Calculations on La2SbI2 in R-3m with rev-vdW-DF2 yield a density of 5.61 g/cm³, a formation energy ΔEcp relative to the most competing phases of -28 meV per atom and a DOS(EF) of 0.41 per eV per atom. With r2SCAN, we obtain for Ti2Pd2In in P4/mbm, no. 127 a density of 8.30 g/cm³, a formation energy ΔEcp relative to the most competing phases of 7 meV per atom, an energy of cohesion of 4.53 eV atom⁻¹ and a DOS(EF) of 0.76 per eV per atom. With r2SCAN, we obtain for EuPdCu4 in P-6m2, no. 187 a density of 8.99 g/cm³, a formation energy ΔEcp relative to the most competing phases of 31 meV per atom, an energy of cohesion of 3.89 eV atom⁻¹ and a DOS(EF) of 0.48 per eV per atom. With r2SCAN, we obtain for ErIr2Si2 in I4/mmm, no. 139 a density of 12.50 g/cm³, a formation energy ΔEcp relative to the most competing phases of -86 meV per atom and a DOS(EF) of 0.35 per eV per atom. With r²SCAN+rVV10, we obtain for CsCuSc2O4 in P-6m2 a density of 5.09 g/cm³, a formation energy ΔEcp relative to the most competing phases of 107 meV per atom and an energy of cohesion of 5.84 eV atom⁻¹. Calculations on Rb2Li4O3 in I4/mmm with r²SCAN+rVV10 yield a density of 3.60 g/cm³, a formation energy ΔEcp relative to the most competing phases of 34 meV per atom and an energy of cohesion of 3.53 eV atom⁻¹. With r2SCAN, we obtain for Sm4Mg3Co2 in P2/m, no. 10 a density of 5.81 g/cm³, a formation energy ΔEcp relative to the most competing phases of 18 meV per atom and a DOS(EF) of 0.75 per eV per atom. With r2SCAN, we obtain for Cu8Sn2Se2S7 in P1, no. 1 a density of 5.16 g/cm³, a formation energy ΔEcp relative to the most competing phases of 36 meV per atom, an energy of cohesion of 3.68 eV atom⁻¹ and a DOS(EF) of 0.43 per eV per atom. Calculations on CsPa2As3 in P-3m1 with PBE yield a density of 7.56 g/cm³, a formation energy ΔEcp relative to the most competing phases of 17 meV per atom, an energy of cohesion of 4.78 eV atom⁻¹ and a DOS(EF) of 1.11 per eV per atom. Calculations on rock-salt YTe with r²SCAN+rVV10 yield a density of 6.22 g/cm³, an energy of cohesion of 4.97 eV atom⁻¹ and a DOS(EF) of 0.561 per eV per atom. With r2SCAN, we obtain for LaBi3O6 in P2/c a density of 7.71 g/cm³, a formation energy ΔEcp relative to the most competing phases of 40 meV per atom and an energy of cohesion of 4.67 eV atom⁻¹. Calculations on Sc5Sb3 in P4/nmm, no. 129 with PBEsol yield a density of 5.34 g/cm³ and a DOS(EF) of 0.67 per eV per atom. Calculations on CaNd8S9F8 in I4mm, no. 107 with r2SCAN yield a density of 5.56 g/cm³, a formation energy ΔEcp relative to the most competing phases of 33 meV per atom and a DOS(EF) of 0.01 per eV per atom. Calculations on LiScBi in P6_3/mmc, no. 194 with PBE yield a density of 6.74 g/cm³, a formation energy ΔEcp relative to the most competing phases of 31 meV per atom, an energy of cohesion of 3.31 eV atom⁻¹ and a DOS(EF) of 0.50 per eV per atom. Calculations on BaAgGe in Immm, no. 71 with PBE yield a density of 5.96 g/cm³, an energy of cohesion of 3.14 eV atom⁻¹ and a DOS(EF) of 0.72 per eV per atom. With r²SCAN+rVV10, we obtain for TiSeBr in P2_1/m, no. 11 a density of 4.85 g/cm³, a formation energy ΔEcp relative to the most competing phases of 28 meV per atom, an energy of cohesion of 4.42 eV atom⁻¹ and a DOS(EF) of 0.25 per eV per atom.